Calculated properties

Calculations on MgAgAs-type TiPtGe with PET-OMAD-S (machine-learned potential) yield a ΔHf of -0.90 eV/atom.
Calculations on rhombohedral ordered Ga0.6Al0.4Sb in R3m with PBE yield a ΔHf of -0.17 eV/atom.
Calculations on a two-dimensional structure of ordered GaTe0.5Se0.5 with PBE yield a ΔHf of -0.47 eV/atom.
Calculations on trigonal Ge2Sb2Se5 in P-3m1 with rev-vdW-DF2 yield a ΔHf of -0.26 eV/atom.
With MACE-MPA-0 (machine-learned potential), we obtain for tetragonal Sr4Hf2ZrNbO12 in I4/mmm a ΔHf of -3.33 eV/atom.
Calculations on CuAgIn2Se4 in I-4 with PBE yield a ΔHf of -0.43 eV/atom.
Calculations on tetragonal Ag2ReTcO8 in I-4 with PBE (remark: doubtful) yield a ΔHf of -1.21 eV/atom.
With rev-vdW-DF2, we obtain for Ti2CuAl in Pmmm a ΔHf of -0.24 eV/atom.